{"formula": "SnS2", "case": "neutral Sn vacancy in a sheet, 36-atom cell, Sn-rich", "xc": "DFT-PBEsol", "ΔEf [eV]": 4.03}
{"formula": "B2 nickel monoaluminide", "case": "neutral hydrogen interstitial defect (H_{i}), Ni-rich limit, 32-atom supercell", "xc": "MACE-MPA-0 (machine-learned potential)", "ΔEf [eV]": 0.71}
{"formula": "Mg6LuSc", "sg": "P-6m2, No. 187", "case": "neutral vacant magnesium site (Va_{Mg}) (site 2 of 2), 24-atom supercell, referenced to the pure elements", "xc": "DFT-PBEsol", "ΔEf [eV]": 1.47}
{"formula": "LiSr2CoN2", "sg": "P42/mnm, No. 136", "case": "neutral vacant cobalt site (Va_{Co}), 24-atom supercell, referenced to the pure elements", "xc": "DFT-PBE", "ΔEf [eV]": 2.47}
{"formula": "calcite-type gallium orthoborate", "case": "neutral hydrogen interstitial defect (H_{i}), 40-atom supercell, referenced to the pure elements", "xc": "DFT (LDA)", "remark": "doubtful: it includes the strain energy of another functional's geometry", "ΔEf [eV]": 2.55}
{"formula": "Hf3ZrMoWN6", "sg": "R3, No. 146", "case": "neutral vacant hafnium site (Va_{Hf}) (site 2 of 3), 48-atom supercell, referenced to the pure elements", "xc": "DFT-PBEsol", "remark": "doubtful: the cell's symmetry or starting geometry may have kept it from a lower structure", "ΔEf [eV]": 2.33}
{"formula": "BaLiAgGeSe4", "sg": "I-4", "case": "neutral Li vacancy, 32-atom cell, from the pure elements", "xc": "PET-OMat-S (machine-learned potential)", "ΔEf [eV]": 2.10}
{"formula": "ordered AlAs0.75Sb0.25", "sg": "Cm, No. 8", "case": "neutral vacant aluminum site (Va_{Al}) (site 2 of 4), +1.2% biaxial epitaxial strain on (10-10) (ordered-phase indexing), 32-atom simulation cell, elemental phases as reference", "xc": "DFT-PBEsol", "remark": "doubtful", "ΔEf [eV]": 3.44}